First-principles data

With transition-state theory on optB88-vdW//r²SCAN+rVV10 (no better than guessing on published processes), we obtain for the initial uptake of bis(ethylbenzene)molybdenum after the inhibitor 3-hexyne (100 Pa; a full layer wherever it stays) on bare W(110) versus amorphous Si3N4 with surface densities of 4.3 nm⁻² NH2 and 4.3 nm⁻² NH (precursor at 10 Pa) (remark: r2SCAN+rVV10 missed its lab check on sticking probabilities; first steps on ideal surfaces, not a film's selectivity; one patch of a glass that a learned potential made; the slab has a lower form; this approach missed its lab check on selectivity; uptake on Si3N4 is rough; uptake on W(110) is rough) a base-10 logarithm of the uptake rate on W(110) relative to Si3N4 at 150 °C of -2.0, a base-10 logarithm of the uptake rate on W(110) relative to Si3N4 at 250 °C of -1.6 and a base-10 logarithm of the uptake rate on W(110) relative to Si3N4 at 350 °C of -1.4.